silicon vacancy (V_Si) in the vicinity of the Si(001)-Si$_{4}$O$_{5}$N$_{2}$ interface, 3.3 Å on the Si side of interface 2, site bonded to 4 Si atoms / DFT-HSE06 (remark: one site in one model; one charge is only metastable; includes a wider rearrangement of the stack; the carrier is trapped on other atoms nearby; its rebonding leaves an atom further out short of a bond; not converged with the cell's size; this method missed its lab check) / optical (vertical) transition level ε$_{opt}$(+2→+1) above the valence band edge of Si: -0.09 eV / Franck-Condon relaxation energy in charge state +1 after the vertical transition from +2: 0.12 eV / optical (vertical) transition level ε$_{opt}$(+1→+2) above the valence band edge of Si: -0.36 eV / Franck-Condon relaxation energy in charge state +2 after the vertical transition from +1: 0.15 eV / configuration-coordinate difference ΔQ between the +2 and +1 charge states: 1.7 amu^½ Å
O vacancy close to the Si(001)/HfSiO$_{4}$ interface, 1.2 Angstrom into the amorphous HfSiO$_{4}$ layer from interface 2, the lower Si(001) surface facing HfSiO$_{4}$, site bonded to 1 Hf + 1 Si / DFT-HSE06 (remark: one site in one model; a metastable level; not converged with the cell's size; a lower structure may be missing; this method missed its lab check; includes rebonding) / optical (vertical) transition level ε$_{opt}$(+2→+1) above the valence band edge of Si: 0.63 eV / Franck-Condon relaxation energy in charge state +1 after the vertical transition from +2: 0.61 eV / configuration-coordinate difference ΔQ between the +2 and +1 charge states: 14.3 amu^½ Å